DFT results

r²SCAN gives InCuPd₂ (P4/mmm, tetragonal) an abs. cross section per particle volume (small sphere in water, 400–700 nm) of 21 μm²/μm³ and an abs. cross section per particle volume (small sphere in water, 700–1350 nm) of 4.4 μm²/μm³. HSE gives RuFeTe₄ (P2/m, monoclinic) a calculated smallest valence-to-conduction band separation at the same k-point of 1.54 eV, a calculated SOC-corrected band gap of 1.01 eV and a calculated Eg^dir (with SOC) of 1.49 eV. r2SCAN shifted to the HSE06 gap predicts that KGaF4 (Cmcm) has a direct optical absorption onset E_onset at 1 μm⁻¹ of 8.28 eV, a calculated E_onset − Eg of 0.32 eV, a direct optical absorption onset E_onset at 10 μm⁻¹ of 8.95 eV, an α_dir(589 nm) of 0.00 per μm and a theoretical maximum power conversion efficiency of a 0.5 μm thick solar cell from direct absorption of 0.0 %. HSE predicts that BaRh₂P₄O₁₄ (P1̄, triclinic) has a calculated smallest valence-to-conduction band separation at the same k-point of 3.82 eV and a calculated SOC-corrected band gap of 3.76 eV. r²SCAN gives AlTlF₄ (C2/c, monoclinic) a number of electrons in occupied 2p states per F atom of 5.7 and a VBM-referenced center of mass of the occupied F 2p partial DOS of -3.12 eV. r2SCAN+rVV10 gives BaEuMgTe3 (Cmcm) a formation energy of -1.7 eV per atom. r²SCAN predicts that PrKP₄O₁₂ (P2₁, monoclinic) has a bulk-to-shear modulus ratio of 1.32, a longitudinal sound velocity vL of 5.35 km/s, a speed of sound (transverse waves) of 3.29 km/s, an average sound velocity of 3.63 km/s, a Debye temp. of 449 K and a minimum phonon thermal conductivity of 1.1 W/(m·K). r2SCAN+rVV10 predicts that Mg2P2Se6 (R-3) has a pressure coefficient of the band gap dE_g/dP of -13.3 meV/GPa, a calculated band gap volume deformation potential of 0.30 eV, a calculated direct band gap deformation potential ∂Eg,dir/∂ln V of 0.29 eV and a K of 22.8 GPa. r²SCAN gives In₂CuSc₃ (P4/mmm, tetragonal) a nearest-neighbour bond length d(Sc–Cu) of 2.80 Å and a nearest-neighbour bond length d(Sc–In) of 3.11 Å. r²SCAN predicts that Au₂Rh₂Ba₃ (C2/m, monoclinic) has an average partial charge on barium by Bader partitioning of 1.24 e, an average partial charge on rhodium by Bader partitioning of -0.78 e and an average partial charge on gold by Bader partitioning of -1.08 e. GW (G0W0 from r2SCAN) predicts that SnMnO₃ (R3c, rhombohedral) has a calculated band gap of 2.0 eV. r2SCAN + spin-orbit coupling gives CdK₂I₂F₂ (I4/mmm, tetragonal) a spin splitting ΔEVB of 0.00 meV, a valence-band spin-splitting constant of 0.00 eV Å, a magnitude of the conduction-band spin splitting of 0.00 meV and a conduction-band spin-splitting constant α of 0.00 eV Å. r2SCAN+U predicts that MnBa₂F₆ (I4/mmm, tetragonal) has a cell volume per atom of 16 Å^3/atom. r²SCAN predicts that Zr₃LaF₁₅ (R3m, rhombohedral) has a mean La Bader volume of 16.4 Å^3, a mean Zr Bader volume of 9.7 Å^3 and a mean F Bader volume of 14.8 Å^3. r²SCAN predicts that Sn₂LaCa (Amm2, orthorhombic) has a magnitude of the La quadrupole coupling constant of 25.4 MHz and a highest-frequency La NQR line of 5.37 MHz. r²SCAN predicts that Ru₄HfY₃ (R3̄m, rhombohedral) has a mean Y Bader volume of 13.9 Å^3, a mean Hf Bader volume of 14.1 Å^3 and a mean Ru Bader volume of 23.5 Å^3. r²SCAN predicts that Nb₂Sr₂O₅N (P4/mmm, tetragonal) has a bare intraband plasma frequency ħω_p of 3.73 eV, a position of the lowest plasmon resonance of 1.60 eV, an above-plasmon transparency window width of 1.62 eV, a solar absorptivity of the opaque material of 58 %, a daylight transmittance of a 10 nm film of 92 % and an energy width ΔE of the hyperbolic window of 0.16 eV. r²SCAN gives Al₂Au₂Ca (P4/nmm, tetragonal) a shear modulus μ of 29.4 GPa, a Young's modulus of 79.5 GPa, a transverse contraction ratio of 0.35, a calculated density of 8.05 g cm⁻³, a K of 88.9 GPa and an AU of 0.22. r²SCAN gives BiSnIn₄ (Pmmn, orthorhombic) a ρλ along the worst axis of 14.5 ×10⁻¹⁶ Ω m². r²SCAN gives Ga₃RhCa₄ (Pmm2, orthorhombic) a shear modulus μ of 20.6 GPa, a Young's modulus of 53.0 GPa, a transverse contraction ratio of 0.29, a calculated density of 3.89 g cm⁻³, a K of 39.3 GPa and an AU of 2.2. r²SCAN gives BiPt₂Y₂ (P4/mbm, tetragonal) a mean Y Bader volume of 14.8 Å^3, a mean Pt Bader volume of 26.8 Å^3 and a mean Bi Bader volume of 30.6 Å^3. r2SCAN+rVV10 predicts that C₉H₂₁P (P1̄, triclinic) has a nearest-neighbour bond length d(C–H) of 1.09 Å and a nearest-neighbour bond length d(C–P) of 1.85 Å. r2SCAN+U predicts that K2PuCl6 (C2/m) has a formation energy of -2.2 eV per atom. r²SCAN predicts that Al₄FeMn (P4/mmm, tetragonal) has a nearest-neighbour bond length d(Fe–Al) of 2.50 Å and a nearest-neighbour bond length d(Mn–Al) of 2.58 Å. r²SCAN gives PdNi₂ (Fd3̄m, cubic) a principal component of the electric field gradient at the nickel site of 0.66 ×10²¹ V/m², an EFG asymmetry parameter η at the Ni site of 0.00, a magnitude of the Ni quadrupole coupling constant of 2.57 MHz, a highest-frequency Ni NQR line of 1.28 MHz and a principal component of the electric field gradient at the palladium site of 0.00 ×10²¹ V/m². r2SCAN shifted to the HSE06 gap gives TaPaRb₂O₆ (P4mm, tetragonal) a direct optical absorption onset E_onset at 1 μm⁻¹ of 5.19 eV, a calculated E_onset − Eg of 0.35 eV, a direct optical absorption onset E_onset at 10 μm⁻¹ of 5.35 eV, an α_dir(589 nm) of 0.00 per μm and a theoretical maximum power conversion efficiency of a 0.5 μm thick solar cell from direct absorption of 0.0 %. r²SCAN predicts that PtMo₅V₆ (Immm, orthorhombic) has a mean V Bader volume of 10.4 Å^3, a mean Mo Bader volume of 17.4 Å^3 and a mean Pt Bader volume of 21.4 Å^3. r²SCAN gives Zn₁₅Au₂Hf₂ (R3̄m, rhombohedral) a ρλ along the worst axis of 20.4 ×10⁻¹⁶ Ω m². r²SCAN gives Rh₅W₃ (Cmmm, orthorhombic) a N(EF) of 0.79 per eV per atom. r²SCAN gives Zn₅Ca₆Si (Cmmm, orthorhombic) a cell volume per atom of 24 Å^3/atom. r2SCAN+U predicts that CuPbTl₂F₆ (P1̄, triclinic) has a principal component of the electric field gradient at the thallium site of -5.06 ×10²¹ V/m², an EFG asymmetry parameter η at the Tl site of 0.51, a principal component of the electric field gradient at the lead site of -12.1 ×10²¹ V/m², an EFG asymmetry parameter η at the Pb site of 0.41, a principal component of the electric field gradient at the copper site of -23.6 ×10²¹ V/m² and an EFG asymmetry parameter η at the Cu site of 0.04. r²SCAN predicts that SrAg2F4 (C2/m) has a conduction-band effective mass of 0.65 m_0.